First-principles data

Task: estimate the LAK on r2SCAN geometries result for a Zn atom (bonded to 4 O; 3.94 Å from the defect) at an O vacancy holding one H (charge +1; as H on metal; the missing O was bonded to 3 In and 1 Zn; nearest metals In at 2.3 Å, In at 2.4 Å, In at 2.4 Å, Zn at 2.7 Å and In at 2.9 Å) in amorphous In-Zn oxide (In:Zn = 2:1) (remark: such values missed their lab check; a learned potential made the glass; the structure isn't a minimum in HSE06; includes a lasting rearrangement of the glass).
Answer: C_Q(⁶⁷Zn) 45.9 MHz

Task: estimate the r²SCAN result for a Zn atom (bonded to 4 O at 1.93 to 1.99 Å) (the lower in coupling of 2 such) in a-In-Zn-O (cation ratio In:Zn = 1:5) (melt-quench model no. 4, without defects) (remark: such values missed their lab check; a learned potential made the glass).
Answer: C_Q(⁶⁷Zn) -17.9 MHz and asymmetry parameter η of the electric field gradient tensor 0.81

Task: estimate the HSE06 on r2SCAN geometries result for a Zn atom (bonded to 4 O; 3.65 Å from the defect) at interstitial H (charge -1; as a hydroxyl; nearest metals Zn at 2.5 Å, Ga at 2.6 Å, Ga at 2.6 Å, Zn at 2.7 Å and Zn at 2.9 Å) in a-Ga-Zn-O (cation ratio Ga:Zn = 1:1) (remark: such values missed their lab check; a learned potential made the glass; metals trap two of the electrons; the sign means little, as η is near 1).
Answer: C_Q(⁶⁷Zn) -28.6 MHz

Task: estimate the r²SCAN result for a Zn atom (bonded to 3 O; to 4 O without the defect; 2.82 Å from the defect) at an O vacancy with one H 3.8 Å away (charge -1; as H on metal; the missing O was bonded to 2 Ga and 1 Zn; the metals nearest to the vacant site are Zn at 1.7 Å, Ga at 1.8 Å, Zn at 2.1 Å, Zn at 2.4 Å and Zn at 2.8 Å) in a-Ga-Zn-O (cation ratio Ga:Zn = 1:2) (remark: such values missed their lab check; a learned potential made the glass; metals trap two of the electrons, and in HSE06 such forms are almost never as stable as charge +1).
Answer: C_Q(⁶⁷Zn) 54.9 MHz and asymmetry parameter η of the electric field gradient tensor 0.32

Q: What does HSE06 on r2SCAN geometries give for a Zn atom (bonded to 4 O at 1.87 to 2.04 Å) in a-Ga-Zn-O (cation ratio Ga:Zn = 1:5) (melt-quench model no. 5, without defects) (remark: such values missed their lab check; a learned potential made the glass)?
A: The C_Q(⁶⁷Zn) is 27.1 MHz.

Task: estimate the LAK on r2SCAN geometries result for a Zn atom (bonded to 4 O; 3.93 Å from the defect) at an O vacancy (charge +2; the missing O was bonded to 1 In and 2 Zn; nearest metals Zn at 1.9 Å, Zn at 2.2 Å, Zn at 2.6 Å, In at 3.0 Å and In at 3.4 Å) in a-In–Ga–Zn–O with cation ratio In:Ga:Zn = 1:1:4 (remark: such values missed their lab check; a learned potential made the glass).
Answer: C_Q(⁶⁷Zn) -14.0 MHz

Q: What does r²SCAN give for a Zn atom (bonded to 4 O; 2.43 Å from the defect) at interstitial H (charge -1; as a hydroxyl; nearest metals Zn at 2.4 Å, In at 2.7 Å, In at 2.8 Å, In at 2.8 Å and Ga at 3.4 Å) in amorphous In-Ga-Zn oxide (In:Ga:Zn = 4:2:3) (remark: such values missed their lab check; a learned potential made the glass; it may ionize in a larger cell; metals trap two of the electrons, and in HSE06 such forms are almost never as stable as charge +1; includes a lasting rearrangement of the glass)?
A: The C_Q(⁶⁷Zn) is 23.7 MHz and the asymmetry parameter η of the electric field gradient tensor is 0.31.

Q: What does HSE06 on r2SCAN geometries give for a Zn atom (bonded to 4 O; 2.78 Å from the defect) at interstitial H (charge -1; as a hydroxyl; nearest metals Ga at 2.5 Å, Zn at 2.6 Å, Ga at 2.7 Å, Zn at 2.8 Å and Ga at 3.0 Å) in a-Ga-Zn-O (cation ratio Ga:Zn = 5:1) (remark: such values missed their lab check; a learned potential made the glass; metals trap two of the electrons)?
A: The C_Q(⁶⁷Zn) is 44.9 MHz.

Task: estimate the LAK on r2SCAN geometries result for a Zn atom (bonded to 4 O; 3.13 Å from the defect) at an O vacancy holding one H (charge +1; as H on metal; the missing O was bonded to 2 In and 2 Zn; nearest metals Zn at 1.9 Å, Zn at 2.2 Å, In at 2.4 Å, In at 2.4 Å and Zn at 3.1 Å) in a-In-Zn-O (cation ratio In:Zn = 1:3) (remark: such values missed their lab check; a learned potential made the glass).
Answer: C_Q(⁶⁷Zn) -19.6 MHz

Task: estimate the LAK on r2SCAN geometries result for a Zn atom (neighbours O at 1.95, 1.98 and 2.04 Å; H at 1.67 Å; nearest metal Zn at 2.71 Å; 1.67 Å from the defect) at an O vacancy holding one H (charge -1; as H on metal; the missing O was bonded to 4 Zn; nearest metals Zn at 1.6 Å, Zn at 1.6 Å, Zn at 1.8 Å, Zn at 2.1 Å and Zn at 3.3 Å) in a-In-Zn-O (cation ratio In:Zn = 1:2) (remark: such values missed their lab check; a learned potential made the glass; it may ionize in a larger cell; metals trap two of the electrons, and in HSE06 such forms are almost never as stable as charge +1).
Answer: C_Q(⁶⁷Zn) 22.1 MHz and asymmetry parameter η of the electric field gradient tensor 0.71

Task: estimate the HSE06 on r2SCAN geometries result for a Zn atom (bonded to 4 O; 2.02 Å from the defect) at an O vacancy holding one H (charge -1; as H on metal; the missing O was bonded to 2 In, 1 Ga and 1 Zn; nearest metals Zn at 2.0 Å, In at 2.2 Å, In at 2.3 Å, Ga at 2.5 Å and Ga at 3.3 Å) in a-In–Ga–Zn–O with cation ratio In:Ga:Zn = 4:1:1 (remark: such values missed their lab check; a learned potential made the glass; it may ionize in a larger cell; metals trap two of the electrons, and in HSE06 such forms are almost never as stable as charge +1).
Answer: C_Q(⁶⁷Zn) -33.2 MHz

Task: estimate the HSE06 on r2SCAN geometries result for a Zn atom (with a share of the trapped electrons; neighbours O at 2.01, 2.16 and 2.20 Å; nearest metal Zn at 2.39 Å; 2.74 Å from the defect) at interstitial H (charge -1; as a hydroxyl; nearest metals Zn at 2.3 Å, Zn at 2.5 Å, Ga at 2.6 Å, Ga at 2.6 Å and Zn at 2.7 Å) in a-In–Ga–Zn–O with cation ratio In:Ga:Zn = 1:3:6 (remark: such values missed their lab check; a learned potential made the glass; it may ionize in a larger cell; metals trap two of the electrons, and in HSE06 such forms are almost never as stable as charge +1).
Answer: C_Q(⁶⁷Zn) 25.8 MHz and asymmetry parameter η of the electric field gradient tensor 0.83